Compound; Space group; Functional; Result
TiZnSb2O6; P1, triclinic; r2SCAN meta-GGA; "mean Bader basin volume V_Bader of Zn 10.0 Å³; mean Bader basin volume V_Bader of Ti 7.6 Å³; mean Bader basin volume V_Bader of Sb 18.7 Å³; mean Bader basin volume V_Bader of O 13.5 Å³"
C8H6Br2Cu2N4; P21/c; HSE06 hybrid DFT; theoretical bandgap energy 1.7 eV
In2Cu9Ti; R-3m, rhombohedral; r2SCAN meta-GGA; "nearest-neighbour spacing d(Cu–Cu) 2.42 angstrom; minimum Cu–In interatomic distance 2.77 angstrom; minimum Ti–Cu interatomic distance 2.82 angstrom"
Ru2YB2; I4/mmm, tetragonal; r2SCAN meta-GGA; "Y 4d projected DOS at the Fermi level (states/eV per Y atom) 0.45; Ru 4d projected DOS at the Fermi level (states/eV per Ru atom) 0.43; B 2p projected DOS at the Fermi level (states/eV per B atom) 0.19"